DFT results

* orthorhombic Ca2Ta2O7 (calcium pyrotantalate) (space group Cmcm, orthorhombic): r2SCAN effective hole mass along the crystallographic c axis 1.2 m0, b-axis hole mass m_h,b 15 m0
* orthorhombic Ba2SrO3 (space group Fddd, orthorhombic): r2SCAN b-axis hole mass m_h,b 0.38 m0, effective hole mass along the crystallographic c axis 37 m0, a-axis hole mass m_h,a 44 m0
* monoclinic C22H13F (space group P21, monoclinic): r²SCAN+rVV10 b-axis hole mass m_h,b 3.0 m0, hole band mass in a direction inclined at 4° to [100] 22 m0
* monoclinic Rb2SrPaS4 (space group P2/m, monoclinic): r²SCAN+rVV10 b-axis hole mass m_h,b 8.1 m0
* monoclinic HgFeBrF4 (space group C2/m, monoclinic): r²SCAN+U+rVV10 effective hole mass along the crystallographic c axis 0.49 m0
* orthorhombic LiPd2O4 (space group Imma, orthorhombic): r2SCAN effective hole mass along the crystallographic c axis 4.4 m0, a-axis hole mass m_h,a 6.5 m0, b-axis hole mass m_h,b 19 m0
* Ba2SrCr2O6 (space group I4/mmm): r²SCAN+U in-plane (ab) hole effective mass 2.7 m0
* monoclinic RbAgCoBr5 (space group C2/c, monoclinic): r²SCAN+U+rVV10 effective hole mass along the crystallographic c axis 0.48 m0, m_h* normal to the bc plane 33 m0
* Rb2CaV2O7 (space group P21/c): r2SCAN b-axis hole mass m_h,b 4.3 m0, hole band mass in a direction inclined at 5° to [100] 4.6 m0, effective mass of holes at 5° to the ab-plane normal 15 m0
* BaCa2(CO3)2F2 (space group Cmcm): r2SCAN effective hole mass along the crystallographic c axis 2.0 m0, a-axis hole mass m_h,a 9.5 m0, b-axis hole mass m_h,b 15 m0
* monoclinic K3SbBr2F6 (space group C2/m, monoclinic): r2SCAN b-axis hole mass m_h,b 1.9 m0, effective hole mass along the crystallographic c axis 7.4 m0
* Li3Nd2HoS6 (space group C2/m): r2SCAN hole effective mass m_h* normal to the (001) plane 0.45 m0, b-axis hole mass m_h,b 2.3 m0, a-axis hole mass m_h,a 2.4 m0